Task: estimate the HSE06 result for AuSbSn (F-43m).
Answer: V/N 26.0 Å³ per atom

Task: estimate the r2SCAN+D3(BJ) result for WTaSe₃Te (Pm).
Answer: V/N 22.5 Å³ per atom

Q: What does SevenNet-0 (machine-learned potential) give for YCsS₂O₈ (P-3m1)?
A: The V/N is 19.2 Å³ per atom.

Task: estimate the r²SCAN result for AlNi₂Zr (P6₃/mmc).
Answer: V/N 14.5 Å³ per atom